## PbGe9 (No. 119)
mBEEF results
electronic DOS in a window of about ±0.2 eV centered on the Fermi energy: 0.039 states/eV per atom

## ZrCoNi6 (P4/mmm)
AM05 results
magnetic moment: 0.44 μ_B/atom

## Rb2KIn3Sb2 (No. 166)
MACE-MPA-0 (machine-learned potential) results
remark: without LO-TO splitting
highest optical phonon frequency at Γ: 142 cm⁻¹

## CaSn2Se3 (No. 164)
DFT (r2SCAN) results
effective mass of electrons: 0.19 m0

## ZrIr2SiGe (No. 107), with the lattice vectors of ZrNi2SiGe
DFT (PBEsol) results
electronic DOS in a window of about ±0.4 eV centered on the Fermi energy: 0.328 states/eV per atom

## 1T-VS2, -1% biaxial strain parallel to (10-10)
r2SCAN+D3(BJ) results
electronic DOS in a window of about ±0.2 eV centered on the Fermi energy: 0.714 states/eV per atom
mean carrier speed at the Fermi energy: 3.190 10⁵ m/s
elastic strain energy: 1.470 meV/atom
direction-averaged in-plane stress σip (positive for tension): -1.391 GPa

## MnTe2 (Cmce), -1.6% biaxial strain in the (001) plane
DFT (LDA) results
magnetic moment: 0.72 μ_B/atom

## Ni3Au4 (No. 139), +2.4% uniaxial strain parallel to [100]
PET-OMat-S (machine-learned potential) results
atomic volume: 14.9 Å³/atom

## RhIn2 (No. 140)
BLYP results
formation energy from the elements: -0.25 eV/atom

## CoPt6Sn (P4/mmm), +2% biaxial strain in the (001) plane
PBEsol+SOC results
theoretical band gap Eg: 0.00 eV

## C5H5Br2N (Pca21), at 3 GPa
PET-MAD-S 1.6+D3(BJ) (machine-learned potential) results
remark: doubtful: it relaxed to a cell whose proportions differ from the given one's by over 8%; without LO-TO splitting
highest optical phonon frequency at Γ: 3257 cm⁻¹

## Mn7Pd9 (No. 139), at a pressure of 12 GPa
PET-OMat-S (machine-learned potential) results
remark: not the ground state
atomic volume: 13.9 Å³/atom